Computed values

crystal  system  functional  remark  shortest pseudocubic lattice parameter [Å]  middle pseudocubic lattice parameter [Å]  longest edge of the pseudocubic cell [Å]
tetragonal (P42/nmc) ZrO2 with La on 12.5% of the cation sites, Si on 6.25% of the cation sites and compensating vacancies on 3.12% of the O sites  stress-free, one quasi-random Zr26La4Si2O62 cell  LDA  not checked against measurements; the tetragonal cell is distorted, and is tetragonal only on average  5.100  5.139  5.148
HfO₂ with the monoclinic P21/c structure and dual cation substitution by Ca (3.12%) and Nb (6.25%)  fully relaxed, single Hf₂₉Nb₂CaO₆₄ SQS  LDA  not checked against measurements  5.047  5.142  5.212
P42/nmc-phase Hf₀.₅Zr₀.₅O₂ with 3.12% O-site vacancies left uncompensated  fully relaxed, single Hf₁₆Zr₁₆O₆₂ SQS  PBEsol  not checked against measurements  5.051  5.052  5.163
lutetium-doped Hf₀.₅Zr₀.₅O₂, monoclinic P21/c polymorph, 18.8% cation-site substitution, 4.69% of O sites vacant as compensation  fully relaxed, single Hf₁₃Zr₁₃Lu₆O₆₁ SQS  LDA  not checked against measurements; the monoclinic phase is strongly distorted  5.128  5.139  5.260
polar orthorhombic (Pca21) ZrO2 with Y on 6.25% of the cation sites and Ta on 6.25% of the cation sites  clamped to the polar phase's (001) plane at +2% biaxial strain, in its own lowest orientation, one quasi-random Zr28Y2Ta2O64 cell  r2SCAN  not checked against measurements  5.025  5.181  5.396
scandium-doped HfO₂, monoclinic P21/c polymorph, 12.5% cation-site substitution, 3.12% of O sites vacant as compensation  epitaxial constraint: polar phase (001), biaxial strain +2%, orientation of lowest energy for this phase, 1 SQS, Hf₂₈Sc₄O₆₂  PBEsol  not checked against measurements  5.122  5.128  5.306
antipolar orthorhombic (Pbca) ZrO2 with La on 6.25% of the cation sites, Y on 6.25% of the cation sites and compensating vacancies on 3.12% of the O sites  stress-free, one quasi-random Zr28La2Y2O62 cell  r2SCAN+rVV10  not checked against measurements  5.138  5.149  5.263
P21/c-phase Hf₀.₅Zr₀.₅O₂ with 3.12% of cation sites Y, 3.12% of cation sites Ga and 1.56% of O sites vacant to compensate charge  fully relaxed, single Hf₁₅Zr₁₅YGaO₆₃ SQS  LDA  not checked against measurements  5.076  5.154  5.235
Mg-doped, O-deficient tetragonal HfO₂ (P42/nmc) with Mg on 3.12% of cation sites and compensating vacancies on 1.56% of O sites  epitaxial constraint: polar phase (001), biaxial strain -3%, orientation of lowest energy for this phase, 1 SQS, Hf₃₁MgO₆₃  r2SCAN  not checked against measurements; the tetragonal cell is distorted, and is tetragonal only on average  4.877  5.082  5.253
antipolar orthorhombic Pbca Hf₀.₅Zr₀.₅O₂  epitaxial constraint: polar phase (001), biaxial strain 0%, orientation of lowest energy for this phase, 1 SQS, Hf₁₆Zr₁₆O₆₄  PBEsol  not checked against measurements  5.011  5.034  5.242
non-polar orthorhombic (Pbcn) HfO2 with Sr on 3.12% of the cation sites and compensating vacancies on 1.56% of the O sites  clamped to the polar phase's (001) plane at -3% biaxial strain, in its own lowest orientation, one quasi-random Hf31SrO63 cell  PBEsol  not checked against measurements  4.872  5.083  5.770
polar orthorhombic (Pca21) HfO2 with Sc on 6.25% of the cation sites and compensating vacancies on 1.56% of the O sites  clamped to the polar phase's (001) plane at -3% biaxial strain, in its own lowest orientation, one quasi-random Hf30Sc2O63 cell  LDA  not checked against measurements  4.827  5.019  5.237
tetragonal (P42/nmc) ZrO2 with Ge on 6.25% of the cation sites  clamped to the polar phase's (111) plane at 0% biaxial strain, in its own lowest orientation, one quasi-random Zr30Ge2O64 cell  PBEsol  not checked against measurements  5.053  5.067  5.197
orthorhombic antipolar HfO₂ (space group No. 61, Pbca) containing gallium on 12.5% and niobium on 12.5% of its cation sites  fully relaxed, single Hf₂₄Ga₄Nb₄O₆₄ SQS  LDA  not checked against measurements  4.904  4.965  5.129
polar orthorhombic (Pca21) ZrO2 with Ca on 3.12% of the cation sites and compensating vacancies on 1.56% of the O sites  clamped to the polar phase's (111) plane at +3% biaxial strain, in its own lowest orientation, one quasi-random Zr31CaO63 cell  r2SCAN+rVV10  not checked against measurements  5.130  5.144  5.333
gadolinium-doped HfO₂, monoclinic P21/c polymorph, 6.25% cation-site substitution, 1.56% of O sites vacant as compensation  epitaxial constraint: polar phase (001), biaxial strain +2%, orientation of lowest energy for this phase, 1 SQS, Hf₃₀Gd₂O₆₃  PBEsol  not checked against measurements  5.137  5.151  5.352
Mg-doped, O-deficient tetragonal ZrO₂ (P42/nmc) with Mg on 3.12% of cation sites and compensating vacancies on 1.56% of O sites  fully relaxed, single Zr₃₁MgO₆₃ SQS  PBEsol  not checked against measurements  5.068  5.068  5.163
tetragonal (P42/nmc) Hf0.5Zr0.5O2 with Gd on 3.12% of the cation sites, Ga on 3.12% of the cation sites and compensating vacancies on 1.56% of the O sites  stress-free, one quasi-random Hf15Zr15GdGaO63 cell  PBEsol  not checked against measurements  5.071  5.072  5.174
monoclinic ZrO₂, space group P21/c, with Ti substituted on 6.25% of the cation sublattice  epitaxial constraint: polar phase (001), biaxial strain -2%, orientation of lowest energy for this phase, 1 SQS, Zr₃₀Ti₂O₆₄  r2SCAN  not checked against measurements  4.951  5.182  5.373
antipolar orthorhombic (Pbca) ZrO2 with Si on 6.25% of the cation sites  clamped to the polar phase's (001) plane at +2% biaxial strain, in its own lowest orientation, one quasi-random Zr30Si2O64 cell  LDA  not checked against measurements  4.886  5.104  5.342
tetragonal (P42/nmc) HfO2 with Y on 12.5% of the cation sites and Nb on 12.5% of the cation sites  stress-free, one quasi-random Hf24Y4Nb4O64 cell  HSE06  not checked against measurements; the tetragonal cell is distorted, and is tetragonal only on average  5.093  5.109  5.184
strontium-doped ZrO₂, monoclinic P21/c polymorph, 3.12% cation-site substitution, 1.56% of O sites vacant as compensation  epitaxial constraint: polar phase (001), biaxial strain -3%, orientation of lowest energy for this phase, 1 SQS, Zr₃₁SrO₆₃  PBEsol  not checked against measurements  4.904  5.109  5.426
6.25 cat.% Ge-doped tetragonal ZrO₂ (P42/nmc) with 1.56% uncompensated O vacancies per O site  fully relaxed, single Zr₃₀Ge₂O₆₃ SQS  HSE06  not checked against measurements  5.073  5.074  5.205
Y-doped, O-deficient tetragonal Hf₀.₅Zr₀.₅O₂ (P42/nmc) with Y on 6.25% of cation sites and compensating vacancies on 1.56% of O sites  fully relaxed, single Hf₁₅Zr₁₅Y₂O₆₃ SQS  LDA  -  5.032  5.043  5.088
HfO₂ in the centrosymmetric orthorhombic Pbcn structure with niobium substituting for 6.25% of the cations and nitrogen for 3.12% of the anions  fully relaxed, single Hf₃₀Nb₂O₆₂N₂ SQS  r2SCAN+rVV10  not checked against measurements  4.895  5.195  5.715
Ca-doped, O-deficient tetragonal HfO₂ (P42/nmc) with Ca on 3.12% of cation sites and compensating vacancies on 1.56% of O sites  fully relaxed, single Hf₃₁CaO₆₃ SQS  r2SCAN  not checked against measurements; the tetragonal cell has distorted in this method  5.072  5.087  5.204
Ce-doped tetragonal ZrO₂ (P42/nmc) with 6.25% of the cation sites substituted  epitaxial constraint: polar phase (111), biaxial strain +1%, orientation of lowest energy for this phase, 1 SQS, Zr₃₀Ce₂O₆₄  r2SCAN  not checked against measurements  5.130  5.134  5.269
monoclinic P21/c phase of HfO₂ with 6.25 cat.% Sc, a compensating O-vacancy site fraction of 1.56% and an uncompensated one of 1.56%  fully relaxed, single Hf₃₀Sc₂O₆₂ SQS  HSE06  not checked against measurements  5.130  5.164  5.295
antipolar orthorhombic ZrO₂ (Pbca) with 6.25% of the cations replaced by Y and 3.12% of the anions by F  fully relaxed, single Zr₃₀Y₂O₆₂F₂ SQS  PBEsol  not checked against measurements  5.039  5.096  5.263
beryllium-doped ZrO₂, monoclinic P21/c polymorph, 9.38% cation-site substitution, 4.69% of O sites vacant as compensation  fully relaxed, single Zr₂₉Be₃O₆₁ SQS  PBEsol  not checked against measurements  5.132  5.178  5.305
tetragonal (P42/nmc) Hf₀.₅Zr₀.₅O₂ co-doped with La on 6.25% and Sc on 6.25% of the cation sites, with compensating vacancies on 3.12% of the O sites  fully relaxed, single Hf₁₄Zr₁₄La₂Sc₂O₆₂ SQS  r2SCAN+rVV10  not checked against measurements  5.117  5.119  5.155
P21/c-phase Hf₀.₅Zr₀.₅O₂ with 6.25% of cation sites La, 3.12% of cation sites Ti and 1.56% of O sites vacant to compensate charge  fully relaxed, single Zr₁₅Hf₁₄La₂TiO₆₃ SQS  r2SCAN+rVV10  not checked against measurements  5.158  5.230  5.283